Computed values

Q: What does DFT (r2SCAN) give for VRh4Ir [Cmmm]?
A: The bulk modulus K is 289 GPa.